Calculated properties

NbNi2 [Immm], +1.2% biaxial strain in the (001) plane; DFT (r2SCAN); density of states within about 0.2 eV of the Fermi energy: 0.690 states/eV per atom; mean Fermi velocity ⟨vF⟩: 3.727 10⁵ m/s; strain-induced change in total energy: 3.909 meV atom⁻¹; mean biaxial stress (tension positive): 4.084 GPa
BaGeF6 [Fm-3m]; HSE06+BSE; lowest direct exciton binding energy: 3.117 eV; photon energy of the first optically allowed exciton resonance: 6.490 eV; refractive index n at 589 nm with electron-hole interaction: 1.417